Calculated properties

Q: What does HSE06 give for Fe substituting for Co (site 3 of 4) in Co7Pd3 (P-6m2) (14.3% Fe) (remark: doubtful: the cell isn't fully relaxed)?
A: The density of states within about 0.4 eV of the Fermi level is 0.379 states/eV per atom, the spin polarisation near the Fermi level is -40.31 %, the net spin moment of the cell is 16.42 μB and the largest spin moment on one atom is 3.399 μB.

Q: What does BEEF-vdW give for ordered Ag₄Al₁.₅Ga₁.₅ (Pm, no. 6)?
A: The density of states within about 0.4 eV of the Fermi level is 0.290 states/eV per atom.